Calculated properties

Compound & Symmetry & System & Functional & Remark & Result & experiment \\
\hline
Mg1 Mn3 Se3 Te1 & P3m1 & - & HSE06 & not the ground state & largest on-site spin moment 4.636 μB & - \\
Cd1 Pd2 Pt1 & Cmmm & - & WC & - & theoretical energy gap 0.00 eV & - \\
Hg2 Mg1 Pb1 S4 & Cm & - & PBEsol & - & density 5.986 g/cm³; mean nearest-neighbour distance 2.521 Å; a 14.10 Å; length of lattice vector b 4.159 Å; length of lattice vector c 7.412 Å; cell angle beta (conventional cell) 103.7 degrees & - \\
Mo1 Rh6 Ta1 & P$\bar{6}$m2 & - & PBEsol & - & K$_0$ 300 GPa & - \\
rutile SnO$_2$ & - & +3.6% uniaxial strain along [001] & GW (G₀W₀@r2SCAN) & - & theoretical energy gap 2.61 eV & unstrained SnO2 (P42/mnm): band gap = 3.54 eV \\
As1 Mg1 P1 Si1 & I2$_1$2$_1$2$_1$ & - & WC & - & E$_f$ -0.35 eV/atom & - \\
Mg1 O2 Zn1 & Pmc2$_1$ & - & r²SCAN & - & cell volume per atom 11.8 A^3/atom & - \\
KNaAsH & P3m1 & - & r²SCAN & - & low-frequency dielectric constant 11.5 & - \\